Computed values

crystal, space group, theory, theoretical lowest direct bandgap [eV]
GeBi3SbSe7, P3m1, optB88-vdW, 0.242